DFT results

bcc iron, (411) surface plane | r²SCAN | surface energy γ: 2.6 J/m^2 [experiment: Fe (bcc, Im-3m): mean surface energy 2.1 J/m²]
Lu2Co2I (#194) | r²SCAN | site magnetic moment (max.): 1.63 μB | μ_0M_s: 0.30 T | modulus of the electron spin polarization P(EF): 21 % | energy by which FM order is favored over the best competing order: 7 meV per magnetic atom
zircon-type praseodymium chromate(V) | r2SCAN+U | formation energy from the elements: -2.7 eV/atom
Fe7Ni5 (#65) | r2SCAN+DMFT at 600 K with a fixed double counting | spectral weight on magnetic ions normalised to the total at the poorer edge of the DMFT energy gap, assigned 0 if there is no gap or a broad band sets it: 0.00 %